## V4W(10-11) slab in R-3m, rhombohedral, 10.6 Å film
r2SCAN+SOC results
DOS near EF (about ±0.2 eV): 1.246 states/eV per atom

## WMoO6 in Pm, sheet, 1 layer
LAK results
remark: doubtful
VBM depth below vacuum: 9.2 eV

## SrTa3O6 in R3m, rhombohedral
MS1 results
DOS near EF (about ±0.4 eV): 0.400 states/eV per atom

## KHO in P21/c, Cs substituting for K, 1 in 24
HSE06 results
remark: doubtful: the cells may differ in a second way, such as a distortion that only some of them made, so their differences needn't come from the stated change
calculated maximum bandgap in the neighbourhood of the Fermi energy: 5.394 eV
calculated HOMO-LUMO energy gap ΔEHL: 5.394 eV

## CoAuSn4 in P4/mmm, tetragonal
BLYP results
volume: 25 A^3/atom

## Y8Bi2TeS5 in Immm
PBEsol results
volume: 24 A^3/atom

## Mo4S6TeSe in P1
HSE06+D3 results
mean separation ⟨d⟩ between selenium and its 3 closest neighbors: 2.508 Å

## δ-Al3Ni2, Bi(Ni), 1 in 12
r2SCAN results
a-axis lattice constant: 4.083 Å
c-axis length: 4.936 Å
⟨d⟩ from the doped site to its 11 NNs: 2.801 Å
change in cell volume per atom: 5.490 %